SiP, two-dimensional (2D) nanosheet; DFT (PBE); lattice constant a 3.534 Å; lattice constant b 20.56 Å; height between the outermost atoms 4.730 Å